DFT results

At the DFT (PBE) level, ordered PbZrS₀.₅Se₂.₅ (Amm2, No. 38) (remark: doubtful: the gap is so narrow that the bands may be inverted) shows an electron effective mass m* of 0.41 m₀.